First-principles data

* Ti$_3$ON in C2/m, no. 12: DFT (r2SCAN) formation energy -1.94 eV/atom
* YGa in Cmcm, no. 63: DFT (r2SCAN) mean energy of a set of vacancies 2.22 eV